Calculated properties

sulfur at the (10-13)[1-210] symmetric tilt grain boundary in hcp ruthenium (solute coverage of one atom per 0.67 nm²) was studied in RPBE (remark: only its sign in r2SCAN was checked against measurements), where its effect of solute on work of separation, per solute atom, Rice-Wang (positive = cohesion-enhancing, negative = embrittling), ground-state solute site on either fracture surface equals -3.37 eV.

Within r²SCAN with a full core hole, an O atom (neighbours Ga at 1.89 Å (which has 3 O), Zn at 1.98 Å (4 O), In at 2.09 Å (5 O); 2.6 Å from the defect) at an O vacancy (charge 0; the missing O was bonded to 2 In and 1 Ga; nearest metals Ga at 1.6 Å, In at 1.7 Å, In at 2.2 Å, Zn at 3.8 Å and In at 3.9 Å) in amorphous InGaZnO_x (In/Ga/Zn molar ratio 2/1/1) (remark: such values missed their lab check; a learned potential made the glass) is found to have an O K-edge XAS onset shift vs. the same atom in the defect-free structure of -0.98 eV and an O K-edge NEXAFS centroid shift referenced to the same atom without the defect of -0.07 eV.

A Ta atom (in C8H24N4Ta; bonded to 4 N, and to N of the surface) of reacted Ta(NMe2)5 (split into C8H24N4Ta (on Al and N) and C2H6N (on Al)) on pristine AlN (10-10) facet (θ = 0.59 nm⁻²) was studied in r²SCAN+rVV10 (remark: other products may be lower), where its shortest Ta-N bond distance equals 1.96 Å, its longest Ta–N bond length equals 2.29 Å, its adsorbate–surface Ta–N bond length equals 1.97 Å and its z − z(top heavy atom of the adsorbate-free surface) equals 2.1 Å.

the reaction MoO2Cl2* + Si* → MoO2Cl* + SiCl* on Si-terminated Mo3Si(110) precovered with 11.8 O per nm² (A = 1.35 nm²) was studied in rev-vdW-DF2 (remark: this method missed its lab check on clean surfaces' barriers; the layer has a lower arrangement that the search missed; the barrier may be too high, as the path starts above the reactants' lowest state; the surface itself rearranges; the layer rearranges into a higher form than its reference, and a lower one may exist), where its difference in gas-referenced transition-state energy between the covered and clean surfaces (covered − clean) equals 5.10 eV.

the gas-phase dissociative electron attachment e⁻ + YH(OEt)2 → Y(OEt)2 + H⁻ was studied in CCSD(T)//ωB97X-D3(BJ) (remark: not checked against measurements), where its thermochemical reaction threshold ΔE(0 K) equals 2.20 eV.

The Cl-La pair (Cl_O–La_Zr) in m-zirconium oxide (charge +2, on the O site with 3 Zr at 2.05 to 2.16 Å, atom: Cl with 2 O at 1.81 to 2.05 Å, 3 Zr at 2.51 to 3.23 Å and 1 La at 2.85 Å, part of the defect) was studied in HSE06 ΔSCF on r²SCAN geometries (remark: such values missed their lab check, which had only other elements), where its Cl 2p XPS chemical shift vs. Cl on the O site (q = +1) equals 2.28 eV.

Within DFT-HSE06, interstitial C near SiO2 on the (0001)/(000-1) faces of 4H-SiC, model 3 (0.6 Å into amorphous SiO2 from interface 2, C face (000-1) of 4H-SiC against SiO2, bonded to 1 C + 1 O at charge +2 and to 1 C + 1 H + 1 O + 1 Si at charge -2) (remark: one site in one model; a metastable level; includes a wider rearrangement of the stack; this method missed its lab check) is found to have a thermodynamic charge-state transition energy (+1/0) measured from the valence band top of amorphous SiO2 of 2.94 eV and a separation between the amorphous SiO2 conduction-band edge and the +1/0 trap level, EC − Et of 4.53 eV.

Within G0W0@ωB97X-D3(BJ)//ωB97X-D3(BJ), gaseous SnF(OH)3 (name: fluorotrihydroxotin) (remark: not checked against measurements) is found to have an electron binding energy of occupied level 2, numbered downward from the highest with degenerate levels taken together of 12.8 eV, an electron binding energy of occupied level 3, numbered downward from the highest with degenerate levels taken together of 13.3 eV, an electron binding energy of occupied level 4, numbered downward from the highest with degenerate levels taken together of 14.0 eV, an electron binding energy of occupied level 5, numbered downward from the highest with degenerate levels taken together of 14.9 eV, an electron binding energy of occupied level 6, numbered downward from the highest with degenerate levels taken together of 16.2 eV and an electron binding energy of occupied level 7, numbered downward from the highest with degenerate levels taken together of 17.3 eV.

Nb on Si's site in β-Si3N4 in P63/m (charge 0, spin 1/2, about Cs symmetry, nucleus: Si with 4 N at 1.69 to 1.74 Å, 3.03 Å from the atom with the most spin, mean of 2 alike) was studied in DFT-HSE06 (remark: the isotropic part lacks core polarization), where its A_iso(²⁹Si) equals -33.9 MHz and its axial spin-dipolar term b of the ²⁹Si A-tensor (A∥ = a_iso + 2b) equals -2.27 MHz.

Within r²SCAN+rVV10, the etch step (*Ge)2(*GeH)Ge• + CCl4(g) → (*Ge)2(*GeH)GeCl + CCl3(g) (the dangling bond taking Cl from CCl4) on H-Ge(100) surface (2×1, 1 H on each dimer atom) (in-plane cell area of 1.28 nm²) (remark: this method missed its lab check on barriers; semilocal DFT tends to lower or remove radicals' barriers) is found to have a forward barrier from the adsorbed state of 0.01 eV, a relative TS energy (separated reactants = 0) of -0.31 eV, an energy barrier for the back reaction from the adsorbed product complex of 0.90 eV and an effective activation energy Ea,eff (largest rise from any state to any subsequent state, desorption included) of 0.23 eV.

Within DFT-r2SCAN, the Sc-Sn pair (Sc_Ga–Sn_Ga) in wurtzite gallium(III) nitride in P6_3mc, #186 (charge state +1) (remark: such values missed their lab check, which had only other elements) is found to have an initial-state Ga 2p core-level binding-energy shift relative to the perfect crystal, averaged over 2 atoms 2.8 Å from the defect center of 0.44 eV, an initial-state Ga 2p ΔBE referenced to the defect-free host (1 atom, distance to defect center 3.6 Å, algebraic minimum over 2 nonequivalent sites at that distance) of 0.29 eV, a Ga 2p BE(defective) − BE(pristine), initial state only, single atom, higher-valued of 2 kinds of site at 3.6 Å from the defect centre of 0.44 eV, a Ga 2p XPS binding energy shift from the pristine host (initial-state approximation, one atom 4.0 Å away from the defect center) of 0.35 eV, an initial-state Ga 2p core-level binding-energy shift relative to the perfect crystal, averaged over 2 atoms 4.2 Å from the defect center of 0.26 eV and an initial-state Ga 2p core-level binding-energy shift relative to the perfect crystal, averaged over 2 atoms 4.6 Å from the defect center of 0.26 eV.

Within DFT-HSE06, Ge on Al's site next to Zr on Al's site in α-Al2O3 in R-3c (charge +1, spin 1/2, about C3 symmetry, nucleus: O with 2 Al at 1.82 to 1.83 Å and 1 Zr at 2.08 Å, 2.34 Å from the atom with the most spin, mean of 3 alike) (remark: this charge is never the stable one) is found to have a ¹⁷O principal hyperfine coupling constant (smallest in magnitude) of -53.2 MHz, a ¹⁷O principal hyperfine coupling constant (middle by magnitude) of -53.5 MHz, a ¹⁷O HFC principal value Aii (greatest in magnitude) of -112 MHz and a core spin-polarisation contribution to A_iso(¹⁷O) of 15.5 MHz.

Within r²SCAN molecular dynamics, one impact of a neutral 75 eV Ar atom on Si(100)-(2×1) with Br-saturated dimers (1 Br on each dimer Si) (impinging along the normal 0.1 Å from the top atom (Br), path 0.10 Å from Br raised 2.1 Å above the top and 0.70 Å from Si at the top, 0 K substrate) (remark: the slab is thin for this impact; one trajectory, not a mean) is found to have a maximum depth d_max of Ar below the topmost host atom (negative above it) of -3.17 Å.

Within DFT-HSE06, an F-containing O vacancy near the interface of Al2O3 on an As-terminated In0.5Ga0.5As(001) surface (1.8 Å from the upper As-terminated (001) face of In0.5Ga0.5As, interface 1, into amorphous Al2O3) (remark: one site in one model; one charge is only metastable; the glass itself may hold the carrier; this method missed its lab check) is found to have a +1/0 trap level above the In0.5Ga0.5As valence band edge of 0.55 eV.

a shorted capacitor of wurtzite Al0.67Sc0.33N (0001) between Ti-ended TiN(111) electrodes (8 cation planes thick, ordered alloy with zigzag chains of the rarer cation, rock-salt TiN strained to fit the film, abrupt single-domain model, with 1/3 N removed and 1/3 O added for each outermost cation at its top interface, polarized away from the top interface, planes counted from the interface that the polarization points away from) was studied in r²SCAN+rVV10 (remark: not checked against measurements; the electrode is strained by up to 5.6%), where its N(EF) in cation plane 7 equals 0.0063 per eV per cation and its N(EF) in cation plane 8 equals 0.020 per eV per cation.

Within DFT-r2SCAN, an O atom (neighbours In at 2.08 Å (which has 6 O), In at 2.11 Å (6 O), In at 2.13 Å (5 O); 2.84 Å from the defect) at an O vacancy holding one H (charge -1; as H on metal; the missing O was bonded to 2 In and 1 Ga; nearest metals In at 1.9 Å, In at 2.0 Å, Ga at 2.8 Å, In at 3.4 Å and In at 3.4 Å) in amorphous In-Ga oxide (In:Ga = 2:1) (remark: not checked against measurements; a learned potential made the glass; it may ionize in a larger cell; metals trap two of the electrons, and in HSE06 such forms are almost never as stable as charge +1; includes a lasting rearrangement of the glass; without the cell's charged background, about 0.2 eV higher per unit of positive charge; with the core hole its sign may differ) is found to have an initial-state contribution to the O 1s binding energy shift from the average over O atoms in the defect-free film of -0.61 eV and a ΔEB(O 1s, initial state) with respect to the same site in the defect-free cell of -0.97 eV.